Task: estimate the PBE result for the (010) surface of LaYO3 (C2/m) (5.7 Å film).
Answer: electron affinity (EA) 1.4 eV